DFT results

hexagonal Pb2BaF6 in P-62c by HSEsol => calculated min. direct gap 5.64 eV, bandgap calculated with spin–orbit coupling (SOC) 4.91 eV, D_calc 7.79 g/cm³, energy relative to competing phases 36 meV/atom
orthorhombic Pt2V in Cmcm by r²SCAN => calculated bandgap energy 0.00 eV
trigonal MoSiN2S in P3m1 by r2SCAN+rVV10 => heat of formation -1.04 eV per atom
monoclinic gallium(II) oxide in P2_1/m by HSE => net spin moment 0.00 μB/atom
orthorhombic trichlorine nitride in Cmc2_1 by r2SCAN+D4 => net spin moment 0.00 μB/atom
monoclinic strontium magnesium tungstate in P2_1/c by r²SCAN => net spin moment 0.00 μB/atom
triclinic Cd13Sb10 in P1 by r2SCAN+rVV10 => shear modulus G 19.7 GPa, Young's modulus of elasticity 52.1 GPa
alpha-quartz-type ferric orthophosphate in P3_121 by r2SCANh => band gap calculated with the r2SCANh hybrid functional 3.68 eV, minimum direct gap minus fundamental gap from r2SCANh 0.00 eV
Rb2LiCl3 in Cmcm by r2SCAN+rVV10 => net spin moment 0.00 μB/atom
tetragonal silver gallium disulfide by r²SCAN => net spin moment 0.00 μB/atom
monoclinic Fe3NiLi4O8 in C2 by r²SCAN => heat of formation -1.80 eV per atom
hexagonal NaPo in P6_3/mmc by r2SCAN+rVV10 => heat of formation -0.69 eV per atom